Relaxed structures from a DFT study of the reaction Na-O + HF → Na-F + H-O of one molecule with one Na-O bond in amorphous Na2Si2O5

They can include metastable forms, forms that only their symmetry keeps from distorting, and reference structures, such as a clean host or a free molecule. Many lattices were held, and may come from another functional. Learned potentials proposed many of the starting structures, and made any amorphous part.

A cell of the film after the gas was taken out (24 Na, 60 O and 24 Si atoms), relaxed in r2SCAN+rVV10:
108
Lattice="10.5863 -0.2178 0.1913 -0.2059 11.5864 0.1078 0.2022 0.1109 12.012" pbc="T T T"
Na 1.086 5.961 0.485
O 4.739 3.265 0.682
O 1.878 0.894 0.998
O 7.415 3.518 1.038
O 9.9 2.403 1.064
Si 9.045 3.722 1.07
Si 4.12 4.752 1.222
O 3.848 7.881 1.349
O 9.246 9.667 1.354
Na 10.19 0.205 1.467
Na 4.094 1.073 1.603
O 2.584 4.695 1.67
Na 1.441 2.853 1.769
O 5.176 5.291 2.267
O 8.638 7.223 2.263
O 9.294 4.585 2.486
Si 8.809 8.859 2.625
O 1.562 7.752 2.675
Si 3.186 8.128 2.81
Na 6.007 7.188 2.91
Na 6.148 3.468 3.009
O 3.143 9.753 3.059
Si 8.941 5.969 3.243
O 7.401 9.244 3.351
O 4.077 2.675 3.512
O 9.98 8.865 3.811
Na 3.581 5.092 3.947
Si 0.512 7.929 3.905
O 3.952 7.373 3.962
O 7.638 5.802 4.199
O 10.262 6.292 4.157
O 5.344 10.58 4.203
O 3.257 0.308 4.379
Si 3.751 10.434 4.402
Si 6.83 10.073 4.683
Si 3.841 1.779 4.782
Na 10.396 3.68 4.814
O 7.748 11.424 4.829
O 6.834 3.52 5.131
O 1.146 8.211 5.339
O 9.908 1.625 5.371
Si 7.54 4.95 5.614
O 5.204 1.505 5.668
O 3.382 9.611 5.731
Si 8.807 0.626 5.921
O 2.74 2.345 5.856
O 6.765 9.145 5.971
Na 4.677 7.743 6.111
Na 1.097 0.602 6.21
O 1.287 4.481 6.234
Si 6.372 2.42 6.257
O 3.969 4.654 6.322
O 8.916 4.704 6.304
Na 9.731 9.219 6.434
O 6.36 5.726 6.496
Na 0.153 6.286 6.614
Si 2.083 8.97 6.558
Si 2.609 3.768 6.669
O 7.594 1.511 6.772
O 9.076 11.165 7.12
O 1.2 10.111 7.207
Si 5.229 4.861 7.375
Na 10.117 3.04 7.496
O 5.896 3.343 7.533
O 2.655 7.838 7.504
Na 7.33 7.635 7.62
Na 6.976 10.694 7.823
O 9.528 7.561 7.853
O 0.829 1.577 8.275
O 2.757 3.416 8.287
O 3.481 0.908 8.657
O 4.845 5.576 8.713
Si 2.212 1.965 8.899
Na 7.537 2.558 9.033
Na 10.316 10.826 9.026
Na 2.627 6.363 9.097
O 6.879 9.036 9.303
Si 9.805 7.32 9.393
Na 2.001 9.323 9.418
O 0.277 6.186 9.485
O 6.001 0.753 9.632
O 9.417 3.639 9.589
O 4.402 10.155 9.566
Si 4.461 0.18 9.713
O 8.548 6.318 10.03
Na 4.233 3.878 10.204
Si 9.601 5.038 10.275
O 10.237 8.573 10.262
Si 5.705 9.379 10.286
Na 6.336 6.019 10.391
O 8.499 0.404 10.522
O 2.165 2.198 10.541
O 6.496 3.709 10.604
Na 10.252 1.815 10.658
O 1.152 11.254 10.853
Si 6.987 0.37 10.955
O 5.155 8.048 11.018
O 3.909 0.423 11.22
O 2.466 7.664 11.221
Na 8.577 9.679 11.239
Si 2.281 0.752 11.463
O 6.251 10.439 11.458
O 4.319 5.801 11.822
Si 3.902 7.411 11.845
O 9.768 4.899 11.93
Si 6.433 3.074 12.035
Na 0.793 9.297 11.97
O 6.55 1.423 12.137
